Simulation summary

When Sr2TiMnSe6 (Fm-3m) is calculated with DFT (LDA), the E_f is -1.06 eV/atom.
We ran MACE-MPA-0 (machine-learned potential) on Ga2TaNbO8 (I-4m2) and found that its E_f is -2.41 eV/atom.
When C1 Li6 Se1 (P-6m2, #187) is calculated with DFT-PBEsol, the E_f is -0.24 eV/atom.
When N2 Nb1 Ti1 (Pmm2, #25) is calculated with DFT-PBEsol, the E_f is -1.48 eV/atom.
We ran r²SCAN+D3(BJ) on Au5 Br4 H1 (I4/mmm, #139) and found that its E_f is -0.02 eV/atom.
We ran DFT-PBEsol on PtNi3Si4 (Pm) and found that its E_f is -0.63 eV/atom.
We ran DFT-PBEsol on Nb2WVO8 (C2/m) (remark: not the ground state; doubtful: it includes the strain energy of another functional's geometry) and found that its E_f is -2.49 eV/atom.
When Co1 Na1 Nb1 O4 (P4322, #95) is calculated with PBE+U, the E_f is -2.35 eV/atom.